Calculated properties

DD-r2SCANH predicts that tetragonal SrCrF4 (space group I4/mcm) has a calculated largest eigenvalue gap in the neighborhood of the Fermi level of 7.070 eV, a calculated ε(lowest unoccupied) − ε(highest occupied) of 7.070 eV and a highest spin moment of any atom of 3.335 Bohr magnetons.

HSE06 hybrid DFT predicts that mercury incorporated on the indium sublattice (HgIn) (site 1 of 4) in triclinic In4Ga2PAs5 (space group P1) (1 out of 12) has a calculated largest eigenvalue gap in the neighborhood of the Fermi level of 0.436 eV and a calculated ε(lowest unoccupied) − ε(highest occupied) of 0.000 eV.